Calculated properties

gaseous W(CO)5(NMe3), name: pentacarbonyl(trimethylamine)tungsten / ωB97X-D3(BJ) / θ_max(C–W–N) 178 °